DFT results

When tetragonal Hg2MgTe3 (100) (space group I-4m2, tetragonal) (6.9 Å slab) is calculated with PBE+D3, the ionization potential is 5.1 eV.